Computed values

huntite-type YbAl3B4O12, neutral V_{B} (site 2 of 2), 40-atom cell by r2SCAN (remark: 4f levels left out; 4f moments left out) => total magnetic moment per cell 3 μ_B, largest local spin magnetic moment μ_spin 0.802 μ_B
(100)-oriented Ca2Ir2Ga surface in Immm, 8.0 Å film by PET-OMAD-S (machine-learned potential) => surface energy σ 1.25 J/m^2
TiNb2WAl12 in Cmm2, neutral Ti_{Al} (next to 8 Al, 2 Ti and 2 W), 48-atom cell, from the pure elements by r2SCAN => defect formation enthalpy ΔHf 0.73 eV
MnAsSe, slab cut parallel to the (001) plane, about 8 Å thick (on the ordered crystal's own axes), with P for the outermost As by PBEsol => nearest-neighbor distance averaged over all atoms 2.268 Å, thickness d from the bottommost to the topmost atom 6.428 Å, minimum distance d_min from a substitution site to any atom in the rest of the slab 2.129 Å
CsBC4N4 in C2/c, Ge substituting for B, 1 in 4 by LDA => total magnetic moment per cell 1 μ_B, largest local spin magnetic moment μ_spin 0.348 μ_B
GeB2O3F2 in Cm by rev-vdW-DF2 => average volume per atom 9.8 Å³/atom
Ca2Cr3O8 in C2/m by HSE06 (remark: doubtful: it includes the strain energy of another functional's geometry) => enthalpy of formation -2.34 eV/atom
Nb2W2S7Te in P1, neutral S vacancy (site 1 of 7), 24-atom cell, from the pure elements by r2SCAN+SOC (remark: doubtful: it includes the strain energy of another functional's geometry) => defect formation enthalpy ΔHf 2.75 eV
Cd5STe4 in I4/m by r2SCAN => volumetric mass density 6.847 g/cm3, nearest-neighbor distance averaged over all atoms 2.843 Å, unit-cell parameter a 9.471 Å, lattice parameter c 5.973 Å, mean Te–neighbor distance (6 nearest neighbors) 3.045 Å
Ga6P2AsSb3 in P1, neutral V_{Ga} (site 3 of 6), 24-atom cell by r2SCAN => calculated electronic gap between occupied and empty levels 0.000 eV
CoAgAl2 in Fm-3m by EAM (force field) => frequency of the lowest Γ-point optical mode (negative values denote imaginary frequencies) 115.1 cm⁻¹
Pt5SSe8Te in P3m1, neutral V_{Pt} (site 2 of 5), 45-atom cell, from the pure elements by rev-vdW-DF2 => defect formation enthalpy ΔHf 2.38 eV
Hf3TiN4 in P4/mmm, C_{N} (next to 2 Hf and 4 Ti), 1 in 16 by HSEsol => DOS within ~0.4 eV of EF 0.268 states/eV per atom
ZrNi2Al5 in I4/mmm, (100) surface, 10.0 Å film by HSE06 (remark: doubtful: it includes the strain energy of another functional's geometry) => surface energy σ 1.91 J/m^2
Ir2AlGaO8 in Imm2 by BLYP => calculated band gap Eg 0.00 eV
Hf2Ni2AlAs in I-42d by HSE06 => enthalpy of formation -0.80 eV/atom
Ba2AlNbO6 in Fm-3m, Sn substituting for Nb, 1 in 4 by PBEsol (remark: doubtful) => total magnetic moment per cell 0.300 μ_B, largest local spin magnetic moment μ_spin 0.027 μ_B
Ru2Co2NiAl5 in R-3m by HSE06 => calculated band gap Eg 0.00 eV
Ti6Bi2N, slab cut parallel to the (0001) plane, about 14 Å thick (on the ordered crystal's own axes), with Sb for the outermost Bi by PBEsol+DMFT => largest screened d-shell local moment in the paramagnetic phase 0.474 μ_B, largest instantaneous d-shell magnetic moment 1.716 μ_B, quasi-particle mass in units of the bare band mass 1.398
SrCaTa2N2O4 in Pm by MACE-MPA-0 (machine-learned potential) => Hill shear modulus 73.60 GPa, Young's modulus (Voigt–Reuss–Hill average) 185.6 GPa, Γ-point frequency of the computational cell's topmost phonon branch 966.4 cm⁻¹, νH 0.261, longitudinal acoustic velocity (polycrystalline average) 5.611 km/s, transverse wave speed cT in a polycrystalline solid 3.192 km/s
Y4RuIr2 in R-3m, (0001) surface, 15.5 Å film by r2SCAN => nearest-neighbor distance averaged over all atoms 2.877 Å, separation of the film's two opposite outermost atomic planes 13.56 Å, minimum nearest-neighbour distance 2.818 Å
IrAl3 in P63/mmc, Co substituting for Al (11-fold site), 1.85% Co by r2SCAN-L => DOS within ~0.4 eV of EF 0.158 states/eV per atom
BaPd4SnP2 in P4/mmm, neutral Ba vacancy, 32-atom cell, from the pure elements by r2SCAN => defect formation enthalpy ΔHf 3.76 eV
tetragonal WO3 in P4/ncc, Au substituting for W, 1 in 8 by HSE06 => total magnetic moment per cell 1 μ_B, largest local spin magnetic moment μ_spin 0.779 μ_B